Simulation summary

| compound | theory | spin polarisation of the current, negative for the minority spin [%] | lowest plasma frequency of any direction [eV] | highest plasma frequency of any direction [eV] | resistivity times mean free path [10⁻¹⁶ Ω m²] | resistivity times mean free path, along the best axis [10⁻¹⁶ Ω m²] | resistivity times mean free path, along the worst axis [10⁻¹⁶ Ω m²] |
|---|---|---|---|---|---|---|---|
| monoclinic TaNi3 | r²SCAN | 0.0 | 2.11 | 3.40 | 20.9 | 13.9 | 35.1 |